DFT results

Crystal	System	Method	Remark	Core-level C 1s binding energy (from the vacuum level of the adsorbate-free surface, calibrated to one measured line) [eV]
amorphous SiO2 surface with OH at an areal density of 4.1 nm⁻²	C atom (in C7H9O2Si; bonded to H and 2 C; one of 5 alike) of the adsorbed product of the step O-SiPh(OMe)2* + H2O → O-SiPh(OH)(OMe)* + MeOH (earlier: SiPh(OMe)3 binds at O-H and loses OMe as MeOH), 0.69 nm⁻² coverage	HSE06 ΔSCF on r²SCAN+rVV10 geometries	its lab check passed, but had no case like this; one small patch, and a learned potential made the glass; the surface is metastable, as it has a lower form; the product may have lower forms	289.83